First-principles data

1. Ba4GeBi (C2/c): r2SCAN meta-GGA ρλ along the worst axis 177 ×10⁻¹⁶ Ω m², current spin polarisation P -34 %
2. Ag₃CrCl₂F₆ (C2/m): r2SCAN+U ρλ along the worst axis 175 ×10⁻¹⁶ Ω m², current spin polarisation P 94 %
3. La3ZnIn3 (C2/m): r2SCAN meta-GGA ρλ along the worst axis 58.0 ×10⁻¹⁶ Ω m², current spin polarisation P 2 %
4. Zr₂Co₃Ge (P6₃/mmc): r2SCAN meta-GGA ρλ along the worst axis 25.9 ×10⁻¹⁶ Ω m²